Calculated properties

crystal & case & functional & remark & C_Q(¹⁷O) [MHz] & EFG asymmetry parameter η \\
\hline
amorphous InGaZnO$_{4}$ with a low mass density of 4.75 g cm⁻³ & O atom (bonded to 2 In and 1 Ga; 3.24 Å from the defect) at an O vacancy (charge 0; the missing O was bonded to 1 In, 1 Ga and 1 Zn; nearest metals In at 1.7 Å, Ga at 1.7 Å, Zn at 2.4 Å, Ga at 3.0 Å and Zn at 3.7 Å) & r²SCAN & such values missed their lab check; a learned potential made the glass & 5.23 & 0.49 \\